formula; case; method; remark; result
W (110), bare; "reaction HfCp(NMe2)3 → C11H22HfN3* + H* (by C-H scission; HfCp(NMe2)3 = (cyclopentadienyl)tris(dimethylamido)hafnium) at a full inhibitor layer of N,N-dimethylaniline (bound by PhNMe2 → C8H10N* + ½ H2; 2.0 per nm²), simulation cell cross-section 1.48 nm²"; r²SCAN+rVV10; "not checked against measurements; a product has no bond to the surface, and might desorb"; reaction energy from the separated reactants to the adsorbed products -0.06 eV
CH₃Br* → CH₃* + Br* on the Si-terminated tetragonal WSi₂(112) surface; -; RPBE//rev-vdW-DF2; not checked against measurements; reaction energy for separately adsorbed reactants and products -2.38 eV
clean (100) surface of TiN; "reaction Ru(chd)(CO)3 → Ru(chd)(CO)2* + CO* (Ru(chd)(CO)3 = tricarbonyl(1,3-cyclohexadiene)ruthenium) at a full inhibitor layer of pyridine (bound by pyridine → C5H4N* + ½ H2; 4.5 per nm²), simulation cell cross-section 1.78 nm²"; r²SCAN+rVV10; not checked against measurements; reaction energy from the separated reactants to the adsorbed products 1.07 eV
CH₂C(O)CHC(C)O(ads) → CH₂C(O)CHCO(ads) + C(ads) on Ru(0001); -; r²SCAN+rVV10//rev-vdW-DF2; not checked against measurements; reaction energy for separately adsorbed reactants and products -0.51 eV
SiI₃CH₃* → SiI₂CH₃* + I* on Si-terminated TiSi(210) (b < c < a); -; RPBE//rev-vdW-DF2; "not checked against measurements; an adsorbate has partly split"; reaction energy for separately adsorbed reactants and products -0.82 eV
OH-covered Cu₂O(100) (5.6 bridging OH per nm²), a model for native Cu oxide; "reaction O-H* + Hf(NMe2)4 → O-Hf(NMe2)3* + HNMe2 (Hf(NMe2)4 = tetrakis(dimethylamido)hafnium) at a full inhibitor layer of bis(dimethylamino)dimethylsilane (bound by SiMe2(NMe2)2 + H* → SiC4H12N* + C2H7N; 1.4 per nm²), less one molecule per cell,, simulation cell cross-section 1.43 nm²"; r²SCAN+rVV10; "not checked against measurements; the separated products may be too high"; net reaction energy with reactants and products at infinite separation -1.86 eV
the reaction SiHF2* → SiF2* + H* on Si-terminated PtSi(011) (axes b < a < c); -; optB88-vdW//rev-vdW-DF2; not checked against measurements; reaction energy for separately adsorbed reactants and products -0.30 eV
Langmuir–Hinshelwood reaction IrCl₃* + SiI₃* → IrCl₂* + SiClI₃* on the Si termination of IrSi(011) (axis convention b < a < c); -; r²SCAN+rVV10//rev-vdW-DF2; "this method puts whole depositions too far uphill; a bond is so stretched that an adsorbate may be little more than its pieces"; reaction energy for separately adsorbed reactants and products 1.02 eV
Cu (111), bare; "reaction RuO4 → RuO3* + O* at a full inhibitor layer of butylphosphonic acid (bound by BuPO3H2 → PC4H10O3* + ½ H2; 5.4 per nm²), simulation cell cross-section 1.48 nm²"; rev-vdW-DF2//r²SCAN+rVV10; "not checked against measurements; the inhibitors move aside, over an unknown barrier"; reaction energy from the separated reactants to the adsorbed products 1.61 eV
dissociation of adsorbed Al(CH₃CH(CH₂)CH₃) into adsorbed Al and adsorbed CH₃CH(CH₂)CH₃ on the Al-terminated Al₃Ti(110) surface; -; optB88-vdW//rev-vdW-DF2; this method puts whole depositions too far uphill; reaction energy for separately adsorbed reactants and products 0.50 eV
H-transfer step from adsorbed CHCHCHCHCHCO to the Rh(111) surface, CHCHCHCHCHCO* → CCHCHCHCHCO* + H*; -; rev-vdW-DF2; not checked against measurements; reaction energy for separately adsorbed reactants and products -0.23 eV
amorphous Si₃N₄ with surface densities of 4.3 NH₂ and 4.3 NH per nm²; "reaction Mo(cht)(CO)3 → Mo(cht)(CO)2* + CO (Mo(cht)(CO)3 = tricarbonyl(cycloheptatriene)molybdenum) at a full inhibitor layer of acetylacetone (enol) (bound by Hacac + NH2* → C5H7O2* + NH3; 3.4 per nm²), less one molecule per cell,, simulation cell cross-section 1.16 nm²"; HSE06-D3(BJ)//r²SCAN+rVV10; "not checked against measurements; its edge-sharing tetrahedra may be unusually reactive; one patch of a glass that a learned potential made; the separated products may be too high; the slab has a lower form"; net reaction energy with reactants and products at infinite separation 1.91 eV
the reaction Al(acac)Cl* → Al(acac)* + Cl* on Al/Sc-terminated Al3Sc(111); acac: acetylacetonate; RPBE//rev-vdW-DF2; this method puts whole depositions too far uphill; reaction energy for separately adsorbed reactants and products -0.11 eV
dissociation of adsorbed H₂O into OH* and H* on Si-terminated CoSi₂(111); -; rev-vdW-DF2; not checked against measurements; reaction energy for separately adsorbed reactants and products -0.71 eV
the reaction Ni(iPr-dad)2* → Ni(iPr-dad)* + iPr-dad* on Al/Ni-terminated NiAl(110); iPr-dad: 1,4-diisopropyl-1,4-diazabutadiene; rev-vdW-DF2; this method puts whole depositions too far uphill; reaction energy for separately adsorbed reactants and products -1.60 eV
unmodified (1̄11) face of monoclinic-phase ZrO₂; etch step HCl(g) → Cl (on 1 Zr) + H (on 1 O) (HCl splitting its H-Cl bond, starting over Zr and O), 1.33 nm^2 surface supercell; ωB97M-V//r²SCAN+rVV10; not checked against measurements; product energy with respect to the separated reactants -2.13 eV